Computed values

When a Ga atom (neighbours O at 1.84, 1.88 and 1.90 Å; H at 1.54 Å; nearest metal In at 3.02 Å; 1.54 Å from the defect) at an O vacancy with one H 3.7 Å away (charge -1; as H on metal; the missing O was bonded to 1 In and 2 Ga; the metals nearest to the vacant site are In at 1.5 Å, In at 2.0 Å, In at 2.4 Å, In at 3.3 Å and Ga at 3.3 Å) in a-InGaO (In:Ga = 1:1) is calculated with LAK on r2SCAN geometries (remark: such values missed their lab check; a learned potential made the glass; it may ionize in a larger cell; metals trap two of the electrons, and in HSE06 such forms are almost never as stable as charge +1), the ⁷¹Ga quadrupolar coupling constant C_Q is -31.8 MHz and the EFG tensor asymmetry is 0.09.